PBEsol with a finer k-mesh on r2SCAN+rVV10 geometries predicts that a wurtzite-phase Al0.67Sc0.33N(0001) layer between two platinum (111) contacts held at the same potential (8 cation planes thick, ordered alloy with zigzag chains of the rarer cation, fcc Pt strained to fit the film, single domain, with 1 N added for each outermost cation at its top interface, polarized toward the top interface) (remark: not checked against measurements; includes any change in the interface's reconstruction) has an uncorrected N incorporation energy at the stoichiometric interface, referenced to N2 at 0 K of 0.59 eV per N added.
r2SCAN+rVV10 gives a wurtzite Al0.67Sc0.33N(0001) film sandwiched between Ti-terminated TiN(111) electrodes under short-circuit conditions (8 cation planes thick, ordered alloy with zigzag chains of the rarer cation, rock-salt TiN strained to fit the film, abrupt single-domain model, with 1 N added for each outermost cation at its top interface, polarized toward the top interface) (remark: not checked against measurements; the electrode is strained by up to 5.6%; includes any change in the interface's reconstruction) an uncorrected N incorporation energy at the stoichiometric interface, referenced to N2 at 0 K of -2.81 eV per N added.